Calculations on t-phase Hf0.5Zr0.5O2 (space group P42/nmc) with 6.25 cation% Sr and 6.25 cation% W (zero external stress, random alloy modelled by one Hf14Zr14Sr2W2O64 SQS) with r²SCAN+rVV10 (remark: the tetragonal cell is distorted, and is tetragonal only on average) yield a mean Bader charge of Sr of 1.60 e, a mean Bader charge of Hf of 2.73 e, a mean Bader charge of Zr of 2.69 e, a mean Bader charge of W of 3.13 e and a mean Bader charge of O of -1.34 e.
With r²SCAN+rVV10, we obtain for t-phase (P42/nmc) Hf0.5Zr0.5O2 with Sr dopants on 3.12% of cation sites and both compensating (1.56%) and uncompensated (1.56%) vacancies on the O sublattice (zero external stress, random alloy modelled by one Zr16Hf15SrO62 SQS) (remark: the tetragonal cell is distorted, and is tetragonal only on average) a mean Bader charge of Sr of 1.60 e, a mean Bader charge of Hf of 2.73 e, a mean Bader charge of Zr of 2.62 e and a mean Bader charge of O of -1.36 e.
With r²SCAN+rVV10, we obtain for Sr-substituted m-phase Hf0.5Zr0.5O2 (P21/c) with a Sr cation fraction of 3.12% and a compensating O-vacancy fraction of 1.56% (coherent with the (111) plane of the polar phase at +1% biaxial strain, in its own most stable orientation, one SQS supercell (Zr16Hf15SrO63)) a mean Bader charge of Sr of 1.58 e.